Computed values

When neutral O in an interstitial position in ZrTaC₂ (P4/mmm, #123) (supercell size: 32 atoms) is calculated with DFT-PBEsol, the electronic density of states near the Fermi level (within about 0.4 eV) is 0.257 states/eV per atom.
We ran DFT-r2SCAN on boron carbide (B₁₃C₂) and found that its electronic density of states near the Fermi level (within about 0.4 eV) is 0.196 states/eV per atom.
We ran DFT-PBEsol on Ag incorporated on the Pb sublattice in CaBi₂Pb (P4/mmm, #123) (25% Ag doping) and found that its electronic density of states near the Fermi level (within about 0.4 eV) is 0.470 states/eV per atom.
When α-tungsten silicide is calculated with WC, the electronic density of states near the Fermi level (within about 0.4 eV) is 0.131 states/eV per atom.